At the DFT (r2SCAN) level, an In atom (bonded to 5 O and 1 H; to 6 O without the defect; 2.17 Å from the defect) at an O vacancy holding one H (charge +1; as H on metal; the missing O was bonded to 2 In and 1 Ga; nearest metals Ga at 1.9 Å, In at 2.1 Å, In at 2.2 Å, In at 3.4 Å and In at 3.6 Å) in amorphous indium-gallium oxide (2:1 In:Ga) (remark: not checked against measurements; a learned potential made the glass; without the cell's charged background, about 0.2 eV higher per unit of positive charge; with the core hole its sign may differ) shows a ΔE$_{B}$(In 1s, initial state) with respect to the pristine-film In average of 0.10 eV and an In 1s BE shift (initial state only, same atom, defective minus pristine) of 0.47 eV.

According to DFT (r2SCAN), an In atom (bonded to 6 O; 2.57 Å from the defect) at interstitial H (charge -1; as a hydroxyl; nearest metals Zn at 2.5 Å, In at 2.6 Å, In at 2.6 Å, Ga at 2.6 Å and In at 2.9 Å) in amorphous phase of In-Ga-Zn-O with 3:1:1 cation stoichiometry (remark: not checked against measurements; a learned potential made the glass; metals trap two of the electrons, and in HSE06 such forms are almost never as stable as charge +1; includes a lasting rearrangement of the glass; without the cell's charged background, about 0.2 eV higher per unit of positive charge; with the core hole its sign may differ) has a ΔE$_{B}$(In 1s, initial state) with respect to the pristine-film In average of -0.47 eV and an In 1s BE shift (initial state only, same atom, defective minus pristine) of -0.17 eV.